uncovered (110) face of molybdenum, surface Mo atom (bonded to 10 Mo, and to Si of the adsorbate; 0.1 Å below the adsorbate-free surface's top heavy atom) beside reacted Si2Cl6 (split into 2 × ClSi (on Mo) and 4 × Cl (on Mo)), coverage 0.89 per nm² by r²SCAN+rVV10 (remark: other products may be lower) => min. Mo-Mo bond distance 2.60 angstrom, maximum Mo–Mo bond length 3.17 angstrom, bond length between surface Mo and adsorbate Si 2.43 angstrom